DFT results

GaAl3P2As2 in Amm2, -1.6% biaxial strain in the (010) plane
functional: DFT-HSE06
lattice constant a: 3.882 Å
lattice constant b: 7.965 Å
lattice constant c: 10.97 Å
density: 3.549 g/cm³
mean distance to the nearest neighbour: 2.380 Å
shortest distance from Ga to its first shell of neighbours: 2.366 Å

Co4Ir2TaV3 in Pmn21
functional: DFT-PBEsol
volume: 12 Å³ per atom

S2Se2SnV in P-3m1
functional: rVV10
formation energy: -0.5 eV per atom

ordered GeSe0.5Te0.5, 2D sheet
functional: DFT-HSE06
electron affinity: 3.3 eV

Ti2I5Br in Amm2, +1% biaxial strain in the (001) plane
functional: DFT (LDA)
volume: 30 Å³ per atom

LaScSb in I4/mmm
functional: DFT-r2SCAN
density of states within about 0.2 eV of the Fermi level: 1.308 states/eV per atom

Co7Cu5 in P3m1
functional: MACE-MPA-0 (machine-learned potential)
elastic constant C44: 51.51 GPa
Poisson's ratio (Hill average): 0.322
longitudinal speed of sound in a polycrystal: 5.300 km/s
transverse speed of sound in a polycrystal: 2.715 km/s
elastic Debye temperature: 403.1 K

HfPt2S2Se4 in P3m1
functional: r2SCAN+D3(BJ)
lattice constant a: 3.673 Å
lattice constant c: 16.79 Å
density: 8.029 g/cm³
mean distance to the nearest neighbour: 2.508 Å

Hf2NiPdRh4 in Cmmm
functional: DFT-PBEsol
density: 13.39 g/cm³
mean distance to the nearest neighbour: 2.692 Å
lattice constant a: 7.578 Å
lattice constant b: 7.839 Å
lattice constant c: 3.899 Å
mean distance from the Hf site to its 12 nearest neighbours: 2.736 Å

Al2B3N5 in I-4m2
functional: DFT-r2SCAN
calculated smallest direct gap: 3.868 eV

Sc4CoCu3 in P4/mmm, -2.4% biaxial strain in the (001) plane
functional: DFT (LDA)
remark: doubtful
largest spin moment on one atom: 0.215 μB
energy relative to the unstrained cell: 7.149 meV/atom

InY2Zn in P4/mmm
functional: DFT-r2SCAN
volume: 24 Å³ per atom